First-principles data

The (1 0 0) facet of Au₂PdIn [P4/mmm, No. 123] (top layer AuIn, then AuPd) was studied in DFT-r2SCAN, where its work function Φ equals 4.47 eV.
Within r²SCAN with HSE06 band edges, Va_{Nd} in matlockite-type NdOCl is found to have a ZPL energy for electron capture by the -2 charge state of 3.90 eV, a reorganization energy for electron capture by the q = -2 defect of 1.13 eV, an average phonon energy ⟨ħω⟩ for electron trapping at a defect of charge -2 of 35 meV, a lower bound to the Huang-Rhys S factor for electron capture at a centre in charge state -2 of 32.5, a classical ΔE_b for nonradiative electron capture at charge -2 of 1.70 eV and an E_em (radiative e⁻ capture, initial charge -2) of 2.77 eV.
Se_{As} in Rb₂Mg₅As₄ [Cmcm, No. 63] (at (0, 0.27, 0.1), Wyckoff 8f, defect E_form minimized over allowed chemical potentials) was studied in r²SCAN+rVV10 with HSE06 band edges, where its defect formation enthalpy with the Fermi energy at midgap equals 0.13 eV.
Within r²SCAN+rVV10, MoTeS [P6₃mc, No. 186] is found to have an energy per unit area required to peel a layer from the bulk of 29.3 meV/Å², an E_exfol/atom of 95 meV per atom, a vacuum level difference between the two sides of the monolayer of 1.52 eV and a monolayer thickness excluding van der Waals radii of 3.36 Å.